Computed values

Compound  Symmetry  Case  Method  Remark  Calculated lowest direct bandgap [eV]
trigonal TiSiC2  P3m1, #156  -  PBEsol0  -  2.283
CdHgZnTe3  P3m1  on the lattice of MgHgZnTe3  DFT (LDA)  doubtful: the gap is so narrow that the bands may be crossed or inverted  0.089
tetragonal yttrium gallium nitride YGaN2  P-4m2, #115  -  PBE0@PBE  -  3.644
tetragonal ordered AlP0.5Sb0.5  P-4m2, #115  +2.4% axial strain along [110] at fixed cross-section  PBE0  -  1.851